DFT results

| Crystal | Symmetry | Functional | Result |
|---|---|---|---|
| CuRh2F11 | Iba2 | HSE06 | sizes of the largest moments within atomic spheres (Cu) 0.83 μB; sizes of the largest moments within atomic spheres (Rh) 0.79 μB; sizes of the largest moments within atomic spheres (F) 0.16 μB |
| Ag2PbAlF8 | P-1 | HSE06 | sizes of the largest moments within atomic spheres (Ag) 0.33 μB; sizes of the largest moments within atomic spheres (F) 0.11 μB |
| rhombohedral lithium manganese vanadium fluoride (Li₂MnVF₆) | R3 | HSE06 | sizes of the largest moments within atomic spheres (Mn) 4.24 μB; sizes of the largest moments within atomic spheres (V) 2.28 μB |
| monoclinic manganese chromium fluoride (MnCrF₅) | C2/c | HSE06 | sizes of the largest moments within atomic spheres (Mn) 4.19 μB; sizes of the largest moments within atomic spheres (Cr) 2.44 μB |
| orthorhombic silver tin fluoride (Ag₃SnF₈) | C222 | HSE06 | sizes of the largest moments within atomic spheres (Ag) 0.48 μB; sizes of the largest moments within atomic spheres (F) 0.13 μB |
| SrFe2I8 | C2/m | HSE06 | sizes of the largest moments within atomic spheres (Fe) 3.87 μB; sizes of the largest moments within atomic spheres (I) 0.15 μB |
| RbCo2ScBr8 | C2/m | HSE06 | sizes of the largest moments within atomic spheres (Co) 2.60 μB |
| rhombohedral barium chromium oxide (Ba₃Cr₂O₆) | R-3c | HSE06 | sizes of the largest moments within atomic spheres (Cr) 2.49 μB |